First-principles data

* Ag1 Au1 In1 Pd1 (I-4m2): PET-MAD-S 1.6 (machine-learned potential) bulk modulus K 108 GPa